[r2SCAN meta-GGA] antifluorite Be2Si: ΔEf = 0.25 eV atom⁻¹
[r2SCAN meta-GGA] Li2MgNiH4 (I-4, No. 82): ΔEf = -0.31 eV atom⁻¹
[PBE0] ScAl(OH)6 (R-3, No. 148): ΔEf = -1.92 eV atom⁻¹
[r2SCAN meta-GGA] TiRu3Os2Al4 (P4/mmm, No. 123): ΔEf = -0.69 eV atom⁻¹
[r2SCAN meta-GGA] LiCuSbO4 (P2/c, No. 13): ΔEf = -1.45 eV atom⁻¹
[r2SCAN+rVV10] Bi2TeSe2 (P-3m1, No. 164): ΔEf = -0.34 eV atom⁻¹ [lab value: Bi2TeSe2 (R-3m): formation enthalpy -128 kJ/mol]
[r2SCAN+rVV10] Cs2LiRuBr6 (P-3m1, No. 164): ΔEf = -1.39 eV atom⁻¹
[r2SCAN meta-GGA] Y2Re3Ru (Cmcm, No. 63): ΔEf = -0.24 eV atom⁻¹
[DFT (PBE)] TiSnO3 (R-3): ΔEf = -2.35 eV atom⁻¹
[r2SCAN meta-GGA] CsMn2AsS (I4mm, No. 107): ΔEf = -0.97 eV atom⁻¹
[DFT (PBE)] NaBrO4 (Cmcm, No. 63): ΔEf = -0.29 eV atom⁻¹
[r2SCAN meta-GGA] LaCeBi (I4/mmm, No. 139): ΔEf = -0.89 eV atom⁻¹
[DFT (PBE)] NbMoC2 (P6_3/mmc, No. 194): ΔEf = -0.23 eV atom⁻¹
[r2SCAN meta-GGA] ZnMnO2 (Pna2_1, No. 33): ΔEf = -1.76 eV atom⁻¹
[r2SCAN meta-GGA] MoNi (P4/mmm, No. 123): ΔEf = 0.05 eV atom⁻¹
[r2SCAN+rVV10] FeCrBr6 (R3, No. 146): ΔEf = -0.88 eV atom⁻¹